Calculated properties

- O3-RhNaO2 in No. 166, (0001) biaxial strain, ε = -0.75%: DFT-PBEsol strain normal to the (0001) plane 0.700 %
- monoclinic Ti2TaZrGe2Si6 in No. 5: DFT-r2SCAN density of states within about 0.4 eV of the Fermi level 0.262 states/eV per atom
- orthorhombic V2TiHfO8 in No. 21: MACE-MPA-0 (machine-learned potential) volume 12.3 Å³ per atom
- rhombohedral BiSb in No. 160: DFT-PBE lattice constant a 4.487 Å, lattice constant c 11.83 Å, density 7.988 g/cm³, mean distance to the nearest neighbour 3.033 Å [measured: BiSb (R-3m): density 8.392 g/cm³ (284.15 K, specific gravity of Bi-Sb alloy)]